With scalar-relativistic r²SCAN, we obtain for an isolated pair of neutral Ga atoms (lowest electronic state found) an ε_HOMO(R = 0.25 Å) of -7.87 eV, an ε_HOMO(R = 0.3 Å) of -7.05 eV, an ε_HOMO(R = 0.35 Å) of -4.42 eV, an ε_HOMO(R = 0.4 Å) of -4.14 eV, an ε_HOMO(R = 0.45 Å) of -3.76 eV and an ε_HOMO(R = 0.5 Å) of -2.96 eV.